DFT results

| Compound | Space group | Method | Remark | Mixing energy relative to PbCd₃Se₄ and PbCd₃S₄ in the I-42m structure [meV/atom] |
|---|---|---|---|---|
| Cd₃PbSe₂S₂ | C2 | HSE06 | doubtful: it includes the strain energy of another functional's geometry | -0.764 |